Simulation summary

[r²SCAN shifted to the HSE06 gap] Li4CuH5 (R-3m): refractive index extrapolated to infinite wavelength = 2.48, optical permittivity ε_opt = 6.13, refractive index at a wavelength of 589 nm = 3.30, Δn (long-wavelength limit) = 0.218, birefringence at 589 nm = 0.539, direct absorption edge (α = 1 μm⁻¹) = 2.00 eV
[hybrid DFT (HSE06)] RbPuTiCl6 (C2/c): max abs(m) in Pu atomic spheres = 4.75 Bohr magnetons, max abs(m) in Ti atomic spheres = 1.52 Bohr magnetons
[DFT (r2SCAN)] SrMg4Zn (Pmma): C44 = 31.8 GPa, C55 = 17.5 GPa, C66 = 42.5 GPa
[DFT (r2SCAN)] BaSr4Pd2 (Ima2): occupation n_5p per Ba atom = 6.0, DOS-weighted average of E − E_F over occupied Ba 5p states = -14.57 eV, occupation n_4d per Pd atom = 9.7, DOS-weighted average of E − E_F over occupied Pd 4d states = -2.79 eV
[r²SCAN+rVV10] Rb3LaY2S6 (C2/m): E_f = -2.18 eV per atom
[hybrid DFT (HSE06)] ScSbSe3 (P21/m): theoretical minimum direct energy gap = 1.48 eV, theoretical E_g^SOC = 1.08 eV, theoretical E_g^dir (with SOC) = 1.44 eV
[r²SCAN+U] TlNpPuO6 (C2/m): E_above_hull = 149 meV per atom, ρ_calc = 7.47 g/cc
[DFT (r2SCAN)] Nb6PdSn (Cmmm), 119Sn Mössbauer spectrum: Sn isomer shift relative to CaSnO3 or SnO2 = 1.45 mm/s, tin quadrupole splitting Δ = -0.36 mm/s, principal component of the electric field gradient at the tin site = 4.28 ×10²¹ V/m², asymmetry parameter of the electric field gradient at Sn = 0.19
[DFT (r2SCAN)] Ag2SnSe2 (R-3m): density of states at the Fermi level with spin-orbit coupling = 0.10 per eV per atom
[r²SCAN shifted to the HSE06 gap] Sr2MgWN4 (Pmmn): theoretical optical absorption onset relative to E_g = 0.20 eV, direct absorption edge (α = 10 μm⁻¹) = 4.29 eV, α at 589 nm (direct transitions only) = 0.00 per μm, theoretical maximum power conversion efficiency of a 0.5 μm thick solar cell from direct absorption = 4.9 %
[r²SCAN+rVV10] Bi3Sb2 (Cm): compression modulus = 37 GPa
[r²SCAN+U] Tl3Cd2VF9 (P-3m1): magnetic moment on the vanadium atom = 2.27 Bohr magnetons